Simulation summary

* the reaction CC(O)CCO* → 2 CCO* on Mo(321): r2SCAN+rVV10//rev-vdW-DF2 (remark: the same calculation in rev-vdW-DF2 missed its lab check) activation energy from the adsorbed reactant 1.15 eV
* reaction RuO(EtCp)* → RuO* + (EtCp)* on Ru(10-15): optB88-vdW//rev-vdW-DF2 (remark: the same calculation in rev-vdW-DF2 missed its lab check; the barrier may be too low, as DFT didn't follow the whole path) activation energy from the adsorbed reactant 0.13 eV